* a-In–Ga–Zn–O with cation ratio In:Ga:Zn = 2:1:3, O atom (of those within 4 Å) whose 1s level changes most at an O vacancy (charge 0): r2SCAN (remark: such values missed their lab check; a learned potential made the glass; some sites may ionize in a larger cell; some sites include a lasting rearrangement of the glass) average absolute ¹⁷O quadrupole coupling constant C_Q for 27 sites 3.09 MHz, lowest absolute value of C_Q(¹⁷O) across 27 sites 1.64 MHz, largest absolute ¹⁷O NQCC (C_Q) of 27 oxygen sites 5.69 MHz, 1σ spread in the magnitude of C_Q(¹⁷O) across 27 sites 1.23 MHz, mean absolute nuclear quadrupole coupling constant C_Q of oxygen-17 across the 3 sites bonded to 2 indium and 1 gallium neighbours 3.89 MHz, mean absolute nuclear quadrupole coupling constant C_Q of oxygen-17 across the 4 sites bonded to 2 indium and 2 zinc neighbours 2.64 MHz
* a shorted capacitor of tetragonal (P4mm) PbTiO3 (001) between Ru-ended RuAl(001) electrodes, 16 cation planes thick, ending in TiO2 below and PbO above, CsCl-type RuAl strained to fit the film, abrupt single-domain model, polarized toward the top interface: HSE06 band edges on the r2SCAN+rVV10 line-up (remark: this method missed its lab check; the electrode is strained by up to 8.0%) Schottky barrier for electrons ΦBn (P away from the contact) 1.26 eV, electron injection barrier at the electrode to which the polarization points 0.99 eV, hole barrier height for polarization directed away from the interface 1.68 eV, hole Schottky barrier height with polarization pointing toward the interface 1.94 eV
* ScF₃(100), fivefold site, reaction Sc* + 3 F* + 2 NMe3(g) → Sc vacancy + ScF3(NMe3)2(g) at a top Sc atom (originally bonded to 5 F), 1.62 nm² cell: rev-vdW-DF2//r2SCAN+rVV10 (remark: not checked against measurements; includes a rearrangement of the surface; the vacancy's form may be peculiar to r2SCAN+rVV10) overall reaction energy, normalised to the number of atoms removed 2.36 eV
* the reaction Si2H6* → 2 SiH3* on Ir(111) precovered with 7.8 Cl per nm², 1.03 nm² cell: rev-vdW-DF2 (remark: not checked against measurements; the layer rearranges into a higher form than its reference, and a lower one may exist; a pose with a barely broken bond is lower; an adsorbed state may be short-lived; it may split as it lands; a bond is so stretched that an adsorbate may be little more than its pieces; the search may have missed a lower arrangement of the layer) reaction energy for separately adsorbed reactants and products -2.26 eV
* low-cristobalite SiO₂(101) carrying 4.9 single (Q³) SiOH groups per 100 Å², reaction O-SiHMe(OEt)* + H2O → O-SiHMe(OH)* + EtOH (co-reactant's ligand exchange; following O-H* + SiHMe(OEt)2 → O-SiHMe(OEt)* + EtOH; the grafted Si is bonded to one O of the surface), 1.63 nm² cell: transition-state theory on r2SCAN+rVV10 (remark: this method missed its lab check on barriers; a higher saddle may lie on the way) log10 surface reaction rate constant (s⁻¹, from the adsorbed state, 300 °C) 2.1, log10 surface reaction rate constant (s⁻¹, from the adsorbed state, 400 °C) 3.4
* 4H-SiC, P substituting for Si adjacent to vanadium substituting for Si, 4H polytype, charge 0, spin 1, on the quasi-cubic site of Si and the quasi-cubic site of Si, about C1 symmetry, nucleus: Si with 4 C at 1.85 to 1.90 Å, 3.04 Å from the atom with the most spin: HSE06 spin density integrated over the atom's Voronoi cell 0.007 electrons, l = 0 projected spin population in the atom's PAW sphere 0.003 electrons, p-projected spin magnetization within the atom's PAW sphere 0.003 electrons
* B monomer on Ta(100): transition-state theory on PBEsol with r2SCAN+rVV10's prefactor (remark: the same calculation in r2SCAN+rVV10 missed its lab check on barriers) single-path hopping rate in the most favourable direction at 25 °C 1.2e-23 s⁻¹, single-path hopping rate in the most favourable direction at 100 °C 2.1e-16 s⁻¹, single-path hopping rate in the most favourable direction at 250 °C 3.8e-08 s⁻¹, single-path hopping rate in the most favourable direction at 400 °C 0.0015 s⁻¹
* amorphous In₂O₃, O atom (bonded to 4 In; 2.84 Å from the defect) at an O vacancy (charge +2; the missing O was bonded to 4 In; nearest metals In at 2.1 Å, In at 2.3 Å, In at 2.6 Å, In at 2.7 Å and In at 3.3 Å): HSE06 on r2SCAN geometries (remark: such values missed their lab check; a learned potential made the glass) electric quadrupole coupling constant C_Q of the O-17 nucleus -3.14 MHz
* ruthenium(0001) carrying a quarter monolayer of oxygen in hcp hollows, (2×2), band of the C-H stretch of CH bonded to two C and Pt (the higher in wavenumber of 2 such; 3 modes per cell) at the reacting site after the step Pt(MeCp)Me3 → Pt(MeCp)Me2* + Me*, 1.0 nm² cell: rev-vdW-DF2 (remark: the product may have lower forms) mean length of the bonds involved in the stretch 1.089 angstrom
* equilibrium between [Pt(H₂O)₄]²⁺ + C₁₀H₁₂N₂O₈⁴⁻ and [Pt(C₁₀H₁₂N₂O₈)]²⁻ + 4 H₂O in water, ligand, in any protonation state: ethylenediaminetetraacetate: LC-ωPBE-D3(BJ)/SMD//B3LYP-D4 with no outer waters (remark: the same calculation in ωB97M-V/SMD missed its lab check; the method's mean absolute error on like measurements is 10.4 log units) log10 of the stability constant at 25 °C 61.3
* gaseous Ir(acac)2, name: bis(acetylacetonato)iridium: binary-encounter-Bethe (BEB) theory on G0W0 levels//ωB97X-D3(BJ) (remark: not checked against measurements) σ_max (total electron-impact ionization) 40.8 Å², electron kinetic energy at the ionisation cross-section peak (E_peak) 76 eV
* amorphous gallium zinc oxide with an atomic Ga:Zn ratio of 5:1, Ga atom (bonded to 5 O; 3.25 Å from the defect) at interstitial H (charge -1; as H on metal; nearest metals Ga at 1.6 Å, Zn at 2.2 Å, Zn at 2.8 Å, Ga at 2.9 Å and Ga at 3.0 Å): r2SCAN (remark: not checked against measurements; a learned potential made the glass; usually not the lowest form at this charge; without the cell's charged background, about 0.2 eV higher per unit of positive charge; with the core hole its sign may differ) initial-state Ga 1s core-level binding energy shift relative to the Ga average in the defect-free film 0.06 eV, initial-state ΔBE(Ga 1s) vs. the same atom without the defect 0.11 eV
* the reaction AlH2I* → AlHI* + H* on Al/Cu-terminated θ-CuAl2(101): RPBE//rev-vdW-DF2 forward barrier Ea,fwd, referenced to the adsorbed reactant 0.19 eV, energy of the activated complex relative to the reactant in the gas phase -0.91 eV
* an As vacancy with added F near the interface of Al2O3 on Ga-terminated GaAs(001), 1.7 Å into the GaAs from interface 1, the upper cation-terminated (001) face of GaAs against Al2O3: r2SCAN (remark: one site in one model; the defect moves or rebonds away from this site; includes a wider rearrangement of the stack; a lower state of another sort isn't counted; its depth differs with its charge; not checked against measurements) binding energy of F relative to an interstitial F 8.4 Å into the GaAs, EF at the VBM of GaAs (positive = bound) 2.14 eV, E_bind(F) w.r.t. F_i 8.4 Å into GaAs, positive if bound, EF = E_midgap of GaAs 2.14 eV
* perovskite NaTaO3, (001) film at +2% biaxial strain, space group P1, pseudocubic axes a ≤ b: PBEsol on r2SCAN+rVV10 geometries (remark: not checked against measurements) mean Born effective charge Z*aa of O -3.04 e, avg. O Born effective charge (BEC, bb component) -3.15 e, mean Born effective charge Z*cc of O -3.13 e
* IrAl (space group No. 221), Na substituting for Ir (Na_{Ir}): r2SCAN (remark: not checked against measurements; the ideal crystal is unstable in this method) heat of solution of sodium (references: bulk Na and bulk Ir) 2.78 eV
* amorphous InGaZnO₄, Ga atom (bonded to 4 O; 3.67 Å from the defect) at an O vacancy holding one H (charge -1; as H on metal; the missing O was bonded to 1 In, 2 Ga and 1 Zn; nearest metals Zn at 1.9 Å, Ga at 1.9 Å, In at 2.5 Å, Ga at 2.9 Å and Ga at 3.1 Å): r2SCAN (remark: not checked against measurements; a learned potential made the glass; it may ionize in a larger cell; metals trap two of the electrons, and in HSE06 such forms are almost never as stable as charge +1; includes a lasting rearrangement of the glass; without the cell's charged background, about 0.2 eV higher per unit of positive charge; with the core hole its sign may differ) initial-state Ga 1s core-level binding energy shift relative to the Ga average in the defect-free film -0.10 eV, initial-state ΔBE(Ga 1s) vs. the same atom without the defect 0.12 eV
* bare tetragonal SrTiO3(001), SrO-ended, ordered monolayer of the amine C4H11N (R-NH2 → RNH2*, R = butyl): rev-vdW-DF2 (remark: this kind of calculation missed its lab check) preferred areal density based on per-molecule energy (3.3 versus 4.95) 3.30 molecules/nm²
* In–N bond cleavage in In(OH)F(H₂O)-NHIn(OH)₂(H₂O) (a cluster model of InN) by HCl in aqueous solution, 3 further explicit waters, etchant at 1 mol/L, its parts already together, a path on which the metal first binds the new group: ωB97M-V/SMD//B3LYP-D4 (remark: this method missed its lab check; the metal has fewer neighbors than in many solids, so may react far more easily than its film; the metal may hold too few waters; ωB97M-V's barriers on metals are below measured ones; forms with a further bridge, which can be much lower, were left out) implicit-solvent correction to the activation free energy at 25 °C -0.8 kJ/mol, zero-point energy contribution to the Gibbs free energy of activation at 25 °C -2.5 kJ/mol, ΔH_therm contribution to ΔG‡(25 °C) -3.4 kJ/mol, ΔG‡ − ΔH‡ at 25 °C (entropic term, −TΔS‡) 6.6 kJ/mol
* a-In–Ga–Zn–O with cation ratio In:Ga:Zn = 1:4:1, O atom (bonded to 3 Ga; 3.46 Å from the defect) at an O vacancy holding one H (charge +1; as H on metal; the missing O was bonded to 2 Ga and 1 Zn; nearest metals Ga at 1.7 Å, Ga at 2.2 Å, Zn at 2.7 Å, Ga at 2.9 Å and Ga at 3.5 Å): LAK on r2SCAN geometries (remark: such values missed their lab check; a learned potential made the glass) electric quadrupole coupling constant C_Q of the O-17 nucleus 5.66 MHz
* surface-fluorinated (1̄11)-oriented monoclinic HfO₂ (fluorine areal density 18.3 nm⁻²), surface Hf atom (bonded to 7 O and F; 5.5 Å below the adsorbate-free surface's top heavy atom) beside intact adsorbed NMe3, coverage 0.76 per nm²: HSE06 ΔSCF on r2SCAN+rVV10 geometries (remark: its lab check passed, but had no case like this; the surface is metastable, as it has a lower form; its calibration, in a metal, may not carry over; a bond of the surface opens; less sure for a transition metal in a compound) EB(Hf 4f7/2) (adsorbate-free surface E_vac = 0, calibrated to one experimental line) 24.02 eV
* GaAs (space group F-43m), Ti on Ga's site at the As core of the 30° Shockley partial, Burgers vector 1/6⟨112⟩, line along ⟨110⟩, glide plane (111), core structure: glide set, with its core atoms paired along the line, one defect per 16.0 Å of line: HSE06 on r2SCAN geometries (remark: not checked against measurements) stable q (core site, EF − EV = Eg/2) -2 e, ground-state charge of the defect in bulk material away from the dislocation, EF at the middle of the band gap 0.00 e, charge transition level ε(+1/0) in the bulk, relative to the VBM 0.29 eV, charge transition level ε(0/-1) in the bulk, relative to the VBM 1.17 eV
* α-Al2O3 (space group R-3c), Hf on Al's site next to interstitial H, charge +1, spin 1/2, about C1 symmetry, nucleus: O with 1 H at 1.78 Å and 4 Al at 1.89 to 2.01 Å, 1.78 Å from the atom with the most spin: HSE06 (remark: this charge is never the stable one) p-projected spin magnetization within the atom's PAW sphere 0.090 electrons
* amorphous indium zinc oxide with an atomic In:Zn ratio of 2:1, Zn atom (bonded to 4 O; 3.48 Å from the defect) at interstitial H (charge -1; as H on metal; nearest metals In at 1.8 Å, In at 1.9 Å, Zn at 2.6 Å, In at 3.2 Å and Zn at 3.5 Å): LAK on r2SCAN geometries (remark: such values missed their lab check; a learned potential made the glass; usually not the lowest form at this charge) ⁶⁷Zn C_Q -13.2 MHz